{"compound": "amorphous In-Ga-Zn oxide (In:Ga:Zn = 5:1:6)", "system": "In atom (bonded to 6 O; to 5 O without the defect; 3.76 Å from the defect) at an O vacancy holding one H (charge -1; as H on metal; the missing O was bonded to 1 In, 1 Ga and 2 Zn; nearest metals Zn at 2.0 Å, In at 2.1 Å, Zn at 2.3 Å, Ga at 2.4 Å and Zn at 2.9 Å)", "method": "LAK on r²SCAN geometries", "remark": "such values missed their lab check, which had only other elements; a learned potential made the glass; it may ionize in a larger cell; metals trap two of the electrons, and in HSE06 such forms are almost never as stable as charge +1; the sign means little, as η is near 1", "¹¹⁵In NMR quadrupolar coupling parameter C_Q [MHz]": -171}
{"compound": "SnS-structured monolayer GeSe", "system": "at +4% strain along the armchair axis with the other axis held, in a form with the polar displacement turned along the zigzag axis, on the polar form's lattice", "method": "r²SCAN+rVV10", "remark": "not checked against measurements", "total energy minus that of the polar form [meV per 4-atom cell]": 743.50}